First-principles data

We ran RPBE ΔSCF on r2SCAN+rVV10 geometries on a C atom (bonded to 3 H and N; one of 2 alike) of intact adsorbed SiMe3(NMe2) on bare (100) face of TiN (coverage 0.86 × 10¹⁴ cm⁻²) (remark: its lab check passed, but had no case like this; the hole is probably overscreened in this small cell) and found that its C 1s core-level binding energy relative to E_F (calibrated against one experimental peak) is 286.94 eV.
We ran PBEsol ΔSCF on r2SCAN+rVV10 geometries on a C atom (bonded to 3 H and Si; one of 3 alike) of intact adsorbed SiMe3(NMe2) on clean (001) face of TiSi2 in the C54 structure (coverage 0.64 × 10¹⁴ cm⁻²) (remark: its lab check passed, but had no case like this; the thin slab distorts; the surface is metastable, as it has a lower form; a bond of the surface opens; the hole is probably overscreened in this small cell; a charge-transfer final state, so the main line may lie higher) and found that its C 1s core-level binding energy relative to E_F (calibrated against one experimental peak) is 285.49 eV.
When a C atom (bonded to 3 H and C; one of 9 alike) of gaseous tris(tert-butoxo)bismuth (Bi(OtBu)3) (isolated, in vacuum) is calculated with r2SCAN ΔSCF on r2SCAN+rVV10 geometries (remark: its lab check passed, but lacked some of these elements), the E_B(C 1s) (E_vac = 0, calibrated to one experimental line) is 290.00 eV, the C 1s binding energy shift relative to C bonded to 4 H in gas-phase CH4 is -0.84 eV, the C 1s CLS in the initial-state approximation, relative to C bonded to 4 H in an isolated CH4 molecule is 0.06 eV and the screening contribution to the C 1s binding energy shift with respect to C bound to 4 H atoms in gaseous CH4 is -0.90 eV.
When a C atom (in CH3; bonded to 3 H, and to Si of the surface) of reacted AlMe3 (split into C2H7AlO (with OH from the slab, on O) and CH3 (on Si)) on Si(100)-(2×1), with one OH and one H on each dimer, and every OH on the same side of the row (coverage 0.85 per nm²) is calculated with r2SCAN ΔSCF on r2SCAN+rVV10 geometries (remark: its lab check passed, but had no case like this; other products may be lower), the C 1s XPS binding energy referred to the vacuum level of the surface before adsorption and calibrated to a single measured peak is 288.35 eV.
When a surface C atom (bonded to 3 H, and to C of the adsorbate; 1.4 Å below the adsorbate-free surface's top heavy atom) beside reacted hexafluoroacetylacetone (enol) (turned into C6H5F6O2 (with CH3 from the slab, on Si)) on (101) surface of α-cristobalite SiO2 bearing 2.4 trimethylsiloxy and 2.4 OH groups per square nanometer (coverage 0.61 × 10¹⁴ cm⁻²) is calculated with r2SCAN ΔSCF on r2SCAN+rVV10 geometries (remark: its lab check passed, but had no case like this; one of several forms of this termination; other products may be lower), the C 1s XPS binding energy referred to the vacuum level of the surface before adsorption and calibrated to a single measured peak is 289.70 eV.
We ran RPBE ΔSCF on r2SCAN+rVV10 geometries on a C atom (in C4CoO4; bonded to O and Co, and to Co and Si of the surface) of reacted Co2(CO)8 (split into 2 × C4CoO4 (on Co and Si)) on CoSi2(111) (bare, Si-Co-Si termination) (coverage 0.91 × 10¹⁴ cm⁻²) (remark: its lab check passed, but had no case like this; other products may be lower) and found that its C 1s core-level binding energy relative to E_F (calibrated against one experimental peak) is 285.41 eV.
We ran r2SCAN ΔSCF on r2SCAN+rVV10 geometries on a C atom (in CH3; bonded to 3 H, and to 3 Mo of the surface) of the adsorbed product of the step SiMe3* → SiMe2* + Me* (earlier: SiMe3(NMe2) dissociates at its bond to NMe2) on bare Mo(110) (coverage 0.89 per nm²) (remark: its lab check passed, but had no case like this; the product may have lower forms) and found that its C 1s core-level binding energy relative to E_F (calibrated against one experimental peak) is 284.28 eV.
When a C atom (bonded to 3 H and N; C-N 1.45 Å; one of 7 alike) of intact adsorbed Zr(NMe2)4 on amorphous Si3N4 with 4.3 NH2 and 4.3 NH per nm² (coverage 0.86 per nm²) is calculated with r2SCAN ΔSCF on r2SCAN+rVV10 geometries (remark: its lab check passed, but had no case like this; one small patch, and a learned potential made the glass; the surface is metastable, as it has a lower form; partly dissociated, with a bond stretched by over 18%; a bond of the surface opens), the C 1s XPS binding energy referred to the vacuum level of the surface before adsorption and calibrated to a single measured peak is 290.13 eV.
We ran PBEsol ΔSCF on r2SCAN+rVV10 geometries on a C atom (in C2H5; bonded to 3 H and C) of reacted ZnEt2 (split into C2H5Zn (on O) and C2H5 (on Al)) on amorphous Al2O3 with 7.2 OH groups/nm² (coverage 0.45 × 10¹⁴ cm⁻²) (remark: its lab check passed, but had no case like this; one small patch, and a learned potential made the glass; the surface is metastable, as it has a lower form; other products may be lower) and found that its C 1s XPS binding energy referred to the vacuum level of the surface before adsorption and calibrated to a single measured peak is 289.47 eV.
We ran r2SCAN ΔSCF on r2SCAN+rVV10 geometries on a C atom (bonded to 3 H and C) of intact adsorbed EtOH on bare non-crystalline InGaZnO4 (coverage 0.86 × 10¹⁴ cm⁻²) (remark: its lab check passed, but had no case like this; one small patch, and a learned potential made the glass) and found that its C 1s XPS binding energy referred to the vacuum level of the surface before adsorption and calibrated to a single measured peak is 290.84 eV.
We ran PBEsol ΔSCF on r2SCAN+rVV10 geometries on a C atom (bonded to 3 H and Ga; C-Ga 1.96 Å) of intact adsorbed GaMe3 on pristine (-111) facet of m-HfO2 (coverage 0.76 × 10¹⁴ cm⁻²) (remark: its lab check passed, but had no case like this) and found that its C 1s XPS binding energy referred to the vacuum level of the surface before adsorption and calibrated to a single measured peak is 288.46 eV.
When a C atom (bonded to 3 H and C; one of 2 alike) of gaseous isopropoxodimethylgallium (GaMe2(OiPr)) (isolated molecule) is calculated with HSE06 ΔSCF on r2SCAN+rVV10 geometries (remark: its lab check passed, but lacked some of these elements), the E_B(C 1s) (E_vac = 0, calibrated to one experimental line) is 290.10 eV and the C 1s binding energy shift relative to C bonded to 4 H in gas-phase CH4 is -0.74 eV.
We ran HSE06 ΔSCF on r2SCAN+rVV10 geometries on a C atom (in C4HF5; bonded to H and 2 C) of reacted hexafluorobutadiene (split into C4HF5 (with H from the slab, on N) and F (with no bond to the surface)) on AlN(0001) with its top Al layer fully capped by NH2 and NH3 in a 3:1 ratio (coverage 1.00 × 10¹⁴ cm⁻²) (remark: its lab check passed, but had no case like this; the slab has an unscreened polarization field; the slab's own field lowers the top's lines by roughly 0.55 eV against the substrate's; other products may be lower) and found that its C 1s XPS binding energy referred to the vacuum level of the surface before adsorption and calibrated to a single measured peak is 288.85 eV.
When a C atom (bonded to H and 2 C, and to Ni of the surface) of intact adsorbed hexafluoroacetylacetone (enol) on bare NiAl(110) (coverage 1.08 per nm²) is calculated with PBEsol ΔSCF on r2SCAN+rVV10 geometries (remark: its lab check passed, but had no case like this), the C 1s core-level binding energy relative to E_F (calibrated against one experimental peak) is 284.70 eV.
When a C atom (bonded to 3 H and Si; one of 3 alike) of intact adsorbed SiMe3(NMe2) on pristine (-111) facet of m-ZrO2 (coverage 0.75 × 10¹⁴ cm⁻²) is calculated with r2SCAN ΔSCF on r2SCAN+rVV10 geometries (remark: its lab check passed, but had no case like this), the C 1s XPS binding energy referred to the vacuum level of the surface before adsorption and calibrated to a single measured peak is 289.83 eV.
When a C atom (bonded to 3 H and N; one of 4 alike) of gaseous bis(1-dimethylamino-2-methyl-2-propoxo)tin (Sn(dmamp)2) (isolated, in vacuum) is calculated with HSE06 ΔSCF on r2SCAN+rVV10 geometries, the E_B(C 1s) (E_vac = 0, calibrated to one experimental line) is 290.95 eV and the C 1s binding energy shift relative to C bonded to 4 H in gas-phase CH4 is 0.11 eV.